## InGaSeTe (R3m, #160), under biaxial strain of +1% in the (0001) plane
PBE+D3(BJ) results
remark: without LO-TO splitting
top zone-centre optical mode: 242 cm-1

## AlGa2N3 (Imm2)
GGA-PBEsol results
remark: without LO-TO splitting
top zone-centre optical mode: 698 cm-1